Calculated properties

When Li₂B₂O₃F₂ [Ccc2] is calculated with r2SCAN, the E_form is -2.8 eV per atom. We ran r2SCAN+U on La₂NiScO₆ [P2₁/c] and found that its E_form is -3.2 eV per atom.